Q: What does DFT (r2SCAN) give for Tc3Si [P4/mmm]?
A: The bulk modulus B is 300 GPa.

Task: estimate the DFT (r2SCAN) result for BiMg2O2(PO4) [Cmcm].
Answer: ΔHf -2.50 eV per atom

Task: estimate the r2SCAN+U result for ordered W0.0625Mo1.9375O3 [R3].
Answer: ρ_calc 6.77 g cm⁻³ and decomposition energy (negative if stable) 10 meV per atom

Q: What does DFT (r2SCAN) give for spinel zinc rhodate?
A: The ρ_calc is 7.19 g cm⁻³, the decomposition energy (negative if stable) is -38 meV per atom and the cohesive energy Ec is 4.51 eV per atom.

Task: estimate the r2SCAN+U result for ZnCo3Fe8O16 [Cm].
Answer: bulk modulus B 190 GPa

Q: What does DFT (r2SCAN) give for Fe3Ir5 [Cmmm]?
A: The lowest E_f (antisite pair) is -0.13 eV.

Task: estimate the r2SCAN+rVV10 result for Sc2RuGeSi [C2/m].
Answer: Wulff shape elongation 1.25, flatness of the Wulff polyhedron 1.076, fraction of the Wulff shape covered by the predominant {hkl} family 23 %, Wulff-averaged surface energy 1.76 J/m2, formation energy of a 5 nm nanoparticle -0.703 eV per atom and Wulff shape sphericity Ψ 0.92

Q: What does r2SCAN+rVV10 give for Ti3NbC4 [Cmmm]?
A: The bulk modulus B is 280 GPa.

Q: What does DFT (r2SCAN) give for ordered In0.2Al0.8Sb [I-4]?
A: The theoretical smallest direct band-gap energy Eg,dir is 1.62 eV.

Task: estimate the a hydrogen-like model (on r2SCAN+rVV10's band mass) result for a Se vacancy (VSe) in Hg2CdTeSe2 [Cmc2_1] (remark: a hydrogen-like estimate).
Answer: ΔE between deepest V_anion level and nearest band edge (HSE06) 0.01 eV and depth of the defect donor level from the conduction band edge (HSE06 hybrid functional) 0.00 eV

Task: estimate the DFT (r2SCAN) result for TaNb3 [Fm-3m].
Answer: shear modulus G 37 GPa and modulus of elasticity in tension 105 GPa

Task: estimate the DFT (r2SCAN) result for B6C [R-3m].
Answer: ΔHf -0.04 eV per atom

Task: estimate the r2SCAN+rVV10 result for CdC6O4N10H8 [C2/c].
Answer: magnetization M 0.00 μB per atom

Q: What does r2SCAN+D4 give for the (10-10) facet of Hf3Se2 [P6_3/mmc]?
A: The surface energy γ is 1.69 J/m2.

Q: What does DFT (r2SCAN) give for a neutral Co vacancy in Fe5Co4Ge [C2/m] (Co-rich)?
A: The defect formation enthalpy ΔHf is 1.56 eV.

Q: What does DFT (r2SCAN) give for the (010) facet of ScInTe3 [Cmc2_1]?
A: The ionization potential (IP) is 5.49 eV.

Q: What does PBE0 give for β-bismuth(III) arsenate?
A: The magnetization M is 0.00 μB per atom.

Q: What does hybrid DFT (HSE06) give for Ca2Bi2O5 [P2_1/m]?
A: The ΔHf is -1.96 eV per atom.

Task: estimate the r2SCAN+rVV10 result for Cr3C2 (trichromium dicarbide) [Cmcm] (spin-paired calculation).
Answer: ΔHf 0.03 eV per atom
As measured, Cr3C2 (orthorhombic, Pnma) has a formation enthalpy of -88.8 kJ/mol (298 K).

Task: estimate the r2SCAN, against HSE06's band edges result for P in an interstitial position (P_i) in epsilon-bismuth trioxide.
Answer: donor depth below Ec 0.40 eV, energy of the defect's acceptor level (E_VBM = 0) 2.88 eV and ionisation energy of the defect's deepest level with respect to the closer band edge 0.97 eV

Q: What does r2SCAN+U give for CaNi4O8 [R-3m]?
A: The surface V_O formation energy is 1.08 eV.

Q: What does DFT (r2SCAN) give for Au5In [R32]?
A: The bulk modulus B is 138 GPa.

Task: estimate the DFT (r2SCAN) result for SrNb2O6 (strontium metaniobate) [Pnma].
Answer: ΔHf -3.13 eV per atom

Q: What does RPBE give for the (01-11) surface of Mo2Al [P-3m1] (remark: on (01−11), next to Al and Mo)?
A: The RPBE activation energy for N2 dissociation from the gas phase is 0.36 eV, the activation barrier Ea for N2(ads) dissociation calculated with the RPBE functional is 1.01 eV, the RPBE transition-state energy for N2 dissociation is 0.357 eV and the E_ads(dissociated N2, adjacent fragments, RPBE) is -1.66 eV.